Computed values

compound; symmetry; functional; remark; mixing enthalpy with respect to Cmcm CuCrO₄ and Cmcm CoCrO₄ [meV atom⁻¹]
CoCuCr2O8; C2/m; WC; doubtful: it includes the strain energy of another functional's geometry; -44.20